First-principles data

When the band of the Hf-Cl stretch of Cl bonded to Hf (mixed with the skeletal bend at Ge bonded to four O; the lower in wavenumber of 2 such; one mode per cell) at the reacting site after the step Ge-O-H* + HfCl4 → Ge-O-HfCl3* + HCl (earlier: GeCl4 binds at O-H and loses Cl as HCl, then H2O replaces the grafted group's Cl with OH, releasing HCl (three times)) on α-cristobalite SiO2(101) with 4.9 single silanols per nm² (1.6 nm² cell) is calculated with rev-vdW-DF2 (remark: such values missed their lab check in r2SCAN+rVV10; the product may have lower forms; less sure, as it couples to atoms that were held), the vibrational frequency in the harmonic approximation is 305 cm^-1.